Calculated properties

According to GGA-PBEsol, CdHg3Sn2Si2P8 (C2, no. 5) has an energy of mixing from Hg2SnSiP4 and Cd2SnSiP4 in the Ama2 structure of -0.532 meV/atom.